{"compound": "MnP-type ruthenium arsenide", "method": "r2SCAN meta-GGA", "largest sphere-integrated spin magnetic moment [Bohr magnetons]": 0.32, "energy of the lowest competing magnetic order relative to the lowest altermagnetic order [meV per magnetic atom]": -9.7}